First-principles data

LaAl2Pb2 (P-3m1) by PBE+D3(BJ) => V/N 28 Å³/atom